Calculated properties

Crystal	Symmetry	Case	Method	Remark	Result	measured
the reaction HN(CH3)2* → N(CH3)2* + H* on Si-terminated ZrSi2(021) (axes c < a < b)	-	-	harmonic transition-state theory on optB88-vdW//rev-vdW-DF2	the same calculation in rev-vdW-DF2 missed its lab check on barriers	200 °C forward rate constant, log10(k/s⁻¹) 6.8; 300 °C forward rate constant, log10(k/s⁻¹) 7.9; 400 °C forward rate constant, log10(k/s⁻¹) 8.6; base-10 logarithm of the per-site reverse rate constant in s⁻¹ at 300 °C and unit coverages -0.9; reactive sticking coefficient at 300 °C (log10) -0.8	-
α-cristobalite SiO2(101) with 4.9 single silanols per nm²	-	reaction Hf-O-H* + ZnEt2 → Hf-O-ZnEt* + C2H6 (next cycle's ligand exchange; following O-H* + HfCl4 → O-HfCl3* + HCl and then O-HfCl3* + H2O → O-HfCl2(OH)* + HCl and then O-HfCl2(OH)* + H2O → O-HfCl(OH)2* + HCl and then O-HfCl(OH)2* + H2O → O-Hf(OH)3* + HCl; the grafted Hf is bonded to one O and one OH of the surface), 1.63 nm² cell	r2SCAN+rVV10	-	ZPE correction to the activation barrier, relative to the adsorbed state -0.12 eV; zero-point vibrational energy (ZPVE) correction to the TS energy, relative to the separated reactants -0.08 eV; ΔE_ZPE of adsorption, prior to reaction 0.04 eV; zero-point vibrational contribution to the energy of reaction, from isolated reactants to isolated products 0.03 eV	-
wurtzite beryllium oxide	-	Cl in an interstitial position	hybrid DFT (HSE06)	a lower state may be missing; the guest may have taken a host atom's site; the host's gap may be too narrow; this method missed its lab check	E(+/-) - E_VBM 4.80 eV; E_CBM - E(+/-) 4.77 eV	-
free pair of neutral fluorine and antimony atoms	-	lowest electronic state found, relative to the separate atoms	scalar-relativistic MP2	not checked against measurements	interaction energy ΔE_int at 1.1 Å 43.35 eV; interaction energy ΔE_int at 1.2 Å 23.81 eV; interaction energy ΔE_int at 1.3 Å 11.85 eV; interaction energy ΔE_int at 1.4 Å 4.645 eV; interaction energy ΔE_int at 1.5 Å 0.392 eV; interaction energy ΔE_int at 1.6 Å -2.041 eV	-
gaseous CF3CF2CH2O	-	-	ωB97M-V//ωB97X-D3(BJ)	not checked against measurements	electron affinity (adiabatic) 2.61 eV	-
tungsten disilicide	No. 139	O in an interstitial position	PBEsol + defect scattering theory	not checked against measurements; only the initial slope, as a whole at.% may add far less	average residual resistivity per at.% over crystal directions, dilute limit 34.1 μΩ cm per at.%	-
substitutional F on the S site in freestanding 1T-SnS2 monolayer	-	-	r2SCAN+rVV10	depends on the cell's size; a carrier spreads over the cell; such values missed their lab check	E(+/0) - E_VBM 1.55 eV; donor ionization energy (+/0) 0.41 eV; ε(+1/0) − E_vac -5.57 eV	-
Ru(tmm)(CO)3 adsorbed on Ru(0001) precovered with 1.9 tmm per nm²	-	1.59 nm² cell, tmm: trimethylenemethane	r2SCAN+rVV10//rev-vdW-DF2	the same calculation in rev-vdW-DF2 missed its lab check on clean surfaces; an adsorbed state may be short-lived	ΔΔE_ads vs. clean surface (positive = weaker binding) 0.20 eV	-
gas-phase dissociative electron attachment e⁻ + TiCl3(NHMe) → TiCl3⁻ + NHMe	-	-	B2GP-PLYP-D3(BJ)//ωB97X-D3(BJ)	not checked against measurements	reaction threshold energy from thermochemistry at 0 K 1.46 eV	-
hafnium oxide	No. 137	C in an interstitial position	hybrid DFT (HSE06)	a lower state may be missing; the host's gap may be too narrow; this method missed its lab check	E(4+/2+) - E_VBM 3.64 eV; E_CBM - E(4+/2+) 2.68 eV; E(2+/0) - E_VBM 4.07 eV; E_CBM - E(2+/0) 2.24 eV	-
SiH3Cl* on Si-terminated tetragonal MoSi2(112) with Mo* preadsorbed at 19.4 nm⁻²	-	1.24 nm² cell	optB88-vdW//rev-vdW-DF2	the same calculation in rev-vdW-DF2 missed its lab check on clean surfaces; an adsorbed state may be short-lived; it may split as it lands	E_ads (negative if bound) -0.95 eV	-
the Σ5 (310)[001] symmetric tilt grain boundary in fluorite NiSi2	-	-	DFT (PBEsol)	not checked against measurements	grain boundary formation energy 0.838 J m-2	-
Cr-substituted wurtzite AlN (16.7% cation-site substitution)	-	stress-free, one quasi-random Al40Cr8N48 cell	DFT (r2SCAN)	not checked against measurements	lattice constant a 3.144 Å; c-axis lattice constant 4.950 Å	-
single Cu adatom on the W(110) surface alloy with 25 at.% Cr in the outermost layer	-	-	DFT (PBEsol)	the added element's arrangement is assumed	adatom–W bond length (shortest) at the lowest-barrier diffusion transition state 2.46 Å; perpendicular height at the transition state for the most favourable hop, referenced to the clean surface's highest atom 2.04 Å; Bader partial charge at the lowest-barrier hop's transition state -0.19 e; abs(m_s) of the adatom from Hirshfeld partitioning, saddle point of the lowest-barrier hop 0.00 Bohr magnetons	-
AlCl3 on F-passivated α-Al2O3(0001) with 5.1 terminal and 5.1 bridging F per nm²	-	coverage 0.73 per nm², intact	rev-vdW-DF2//r2SCAN+rVV10	not checked against measurements	energy of adsorption from half an isolated Al2Cl6 molecule -0.72 eV	-
SiO2 on Si(001) under 1.5% biaxial tension	-	O atom (bonded to 2 Si at 1.63 to 1.65 Å with an angle of 132°; 3.4 Å from the defect's centre; 1.7 Å into the amorphous SiO2 from the interface) at an O vacancy (charge 0; 0.3 Å into the Si from the interface) in a stack	hybrid DFT (HSE06)	one small model of the interface	q_IAO(O) in the ground state -0.91 e	-
Si(111):H with one H per top Si	-	etch step (*Si)GeH3 + HF(g) → *SiH + GeH3F(g) (HF breaking the last Ge-Si back bond), 1.15 nm² cell	transition-state theory on ωB97M-V//r2SCAN+rVV10	r2SCAN+rVV10 missed its lab check on barriers	log10 r (r in s⁻¹ per free site) from the gas phase at 1 Torr, 25 °C -28.5; log10 r (r in s⁻¹ per free site) from the gas phase at 1 Torr, 250 °C -15.0; log10 r (r in s⁻¹ per free site) from the gas phase at 1 Torr, 600 °C -7.7; log10 k_ads→TS (s⁻¹) at 25 °C, adsorbed state as reactant -21.4	-
free-standing α-PbO2-type (Pbcn) TiO2(001) slab with 7 cation layers	-	indexed on a 4.5 × 5.5 × 4.9 Å cell, bare	one-shot HSE06 on r2SCAN+rVV10 orbitals and geometries	not checked against measurements; these methods wrongly put other TiO2 phases below rutile	energy relative to bulk rutile (P42/mnm) 253.2 meV per cation; energy of the parent bulk crystal relative to bulk rutile (P42/mnm) -8.7 meV per cation	-
clean RuO2(110)	-	reaction SiMe3(NMe2) → SiMe3* + NMe2* (dissociative adsorption), 1.18 nm² cell	rev-vdW-DF2//r2SCAN+rVV10	not checked against measurements; its electronic state is in doubt; r2SCAN+rVV10's magnetism here may be an artefact	reactant adsorption energy (negative if bound) -1.63 eV; reaction energy relative to the separated reactants -2.96 eV	-
heavily doped InGaZnO4 (R3m) in which 3.1×10²¹ antimony atoms per cm³ replace 25% of the gallium atoms	-	crystal with Ga and Zn in separate layers, periodic array of neutral dopants, at the undoped r2SCAN lattice, no spin-orbit coupling	LAK on r2SCAN geometries	not checked against measurements	computed average energy of the dopant-induced band in the gap above E_v 1.65 eV; computed E_min − E_VBM for the impurity band in the gap 0.68 eV; computed E_max(in-gap impurity band) − E_v 1.93 eV; occupancy of the in-gap impurity band 100 %; Sb character of the in-gap impurity band 32 %; weight of the in-gap impurity band on the neighbors of Sb 52 %	-
Au4/Rh(111)	-	lowest flat-lying form	DFT (PBEsol)	-	min. d(Au–Au), intracluster 2.77 Å; nearest-neighbor distance to a surface Rh atom 2.66 Å; cluster net charge from Bader analysis -0.45 e; cluster net spin magnetic moment from Hirshfeld analysis 0.0 Bohr magnetons; cluster–support adhesion energy, E_adh (gas-phase cluster fixed in the adsorbed geometry as reference, positive for binding) 7.70 eV	-
zinc-blende indium phosphide	No. 216	H in an interstitial position, charge +1, C3v symmetry, local vibrational mode: the highest of 4 found about its light atoms, mainly a stretch of P-H	RPBE at r2SCAN's lattice	further local modes may be missing	ω_harm (64-site cell, 1 k-point) 2338 cm⁻¹	-
decomposition of adsorbed hexafluoroacetylacetonate to adsorbed CF3C(O)CC(CF3)O and adsorbed H on Ir(211)	-	hfac: hexafluoroacetylacetonate	r2SCAN+rVV10//rev-vdW-DF2	the same calculation in rev-vdW-DF2 missed its lab check	forward activation barrier from the adsorbed reactant 0.81 eV	-
β-Ga2O3 (C2/m) with Al on 8.33% of the Ga sites (3.2×10²¹ cm⁻³)	-	periodic array of neutral dopants, site beside 6 O, at the undoped r2SCAN lattice, site symmetry m	DFT (r2SCAN)	not checked against measurements; another form is close in energy, and other methods may prefer it	mean bond distance between the aluminum atom and its first neighbours 1.937 Å; shortest bond length around Al 1.884 Å; longest first-neighbour distance around the aluminum atom 2.007 Å; displacement of the Al atom from its ideal lattice site 0.03 Å; mean bond distance between the atom to be replaced and its first neighbours in the perfect host crystal 1.998 Å; mean linear eigenstrain of the cell -0.381 %	-
gaseous MoF4Cl⁻	-	triplet, anion of: chlorotetrafluoromolybdenum	ωB97X-D3(BJ)	-	maximum F-Mo-F angle 120 deg	-
Ge(100)-(2×1), with one H on each dimer atom	-	etch step (*Ge)GeH3 + H(g) → *Ge• + GeH4(g) (H• breaking the last Ge-Ge back bond; once the site has reacted with 2 H2), 1.28 nm² cell	r2SCAN+rVV10	its k-points omit Γ, so the gap may be too wide	energy of the highest occupied state of the initial slab, referenced to vacuum -4.96 eV; energy of the lowest unoccupied state of the initial slab, referenced to vacuum -3.47 eV	-
pristine copper (111) substrate	-	S atom (bonded to 2 O, and to Cu of the surface) of intact adsorbed SO2, coverage 1.14 per nm²	r2SCAN on r2SCAN+rVV10 geometries	-	Bader charge on S in the ground state 1.59 e; atoms-in-molecules (AIM) charge on S with the core vacancy present and its charge counted 1.11 e; number of electrons gained by the adsorbate on core-hole formation from Bader analysis, which overestimates the charge transfer 0.87	-
gas-phase oxidative addition of H2 to Ru(C6H6) to form RuH2(C6H6)	-	-	ωB97M-V on a saddle from the learned potential OrbMol-v2	not checked against measurements; DFT didn't confirm this saddle	relative electronic energy ΔE of the singlet TS (separated reactants as zero) 33.4 kJ mol⁻¹; transition-state electronic energy relative to the separated reactants (triplet path, step 1 of 2) -8.1 kJ/mol	-
CHNH* on Mo(110)	-	-	rev-vdW-DF2	this method missed its lab check	formation energy taking CH4(g), NH3(g) and H2(g) as reference states -0.18 eV	-
reaction of adsorbed RuO(OH) with adsorbed H to form adsorbed RuO and adsorbed H2O on the Al-terminated (100) facet of RuAl	-	-	harmonic transition-state theory on RPBE//rev-vdW-DF2	a lower path, on which other bonds change too, may exist; only an estimate, as no saddle converged	log10 of the forward rate constant in s⁻¹ at 200 °C, per site at unit coverages -0.1; log10 of the forward rate constant in s⁻¹ at 300 °C, per site at unit coverages 2.2; log10 of the forward rate constant in s⁻¹ at 400 °C, per site at unit coverages 3.8	-
zinc-blende ZnSe	-	Ti-for-Zn substitution	DD-RSH-CAM	less sure for a partly filled d or f shell; this method missed its lab check	E(+/0) - E_VBM 1.57 eV; donor ionization energy (+/0) 1.51 eV	ZnSe (F-43m): defect level above the valence band 1.75 eV (for Ti, donor (0/+), substitutional on cation site)
amorphous In-Ga-Zn oxide (In:Ga:Zn = 1:2:1)	-	O atom (bonded to 1 In and 2 Ga; 3.36 Å from the defect) at an O vacancy (charge 0; the missing O was bonded to 3 Ga; nearest metals Ga at 1.5 Å, Ga at 1.7 Å, Ga at 2.6 Å, Ga at 3.4 Å and Zn at 3.4 Å)	LAK on r2SCAN geometries	such values missed their lab check; a learned potential made the glass	¹⁷O quadrupolar coupling constant C_Q 4.31 MHz	-